Compound  Symmetry  Case  Method  Remark  Result
SrGeF6  Fm-3m  -  PBEsol  without LO-TO splitting  highest phonon wavenumber at q = 0 (without LO–TO splitting) 654 1/cm
SnSbF5  P1  -  rev-vdW-DF2  -  calculated smallest direct gap 3.836 eV
Ti<sub>2</sub>IrGa<sub>3</sub>  R-3m  -  HSEsol  -  calculated E<sub>g</sub> 0.00 eV
AlSiO<sub>3</sub>  P-31m  uniaxial strain ε = -2% along [1-100]  SevenNet-l3i5+D3(BJ) (machine-learned potential)  -  E(ε) − E(0) 4.152 meV per atom; uniaxial tensile stress (negative in compression) -6.109 GPa
LaNiSnSi  Cmcm  -  PBEsol  -  mean atomic volume 20.2 Å³/atom
NiCo3Al4  P4/mmm  -  r2SCAN+rVV10  -  formation energy from the elements -0.58 eV/atom
LaPtSbO<sub>6</sub>  P312  -  revM06  -  calculated E<sub>g</sub> 6.47 eV
Zr<sub>3</sub>SnN  Cmcm  lattice parameters set to Ti<sub>3</sub>SnN values  HISS  -  density of states N(E) averaged over approximately E<sub>F</sub> ± 0.2 eV 0.360 states/eV per atom
BiTlF<sub>6</sub>  Fm-3m  uniaxial strain ε = -2.4% along [001]  PET-OMat-S (machine-learned potential)  -  E(ε) − E(0) 6.966 meV per atom; uniaxial tensile stress (negative in compression) -4.364 GPa
K<sub>2</sub>TeI<sub>6</sub> (potassium hexaiodotellurate)  R-3  -  optB88-vdW  without LO-TO splitting  highest phonon wavenumber at q = 0 (without LO–TO splitting) 153 1/cm
NaInAs  C2/m  -  HSE06  -  calculated E<sub>g</sub> 0.21 eV
Ti2MoSe2Te4  P3m1  -  r2SCAN  -  density of states N(E) averaged over approximately E<sub>F</sub> ± 0.2 eV 0.238 states/eV per atom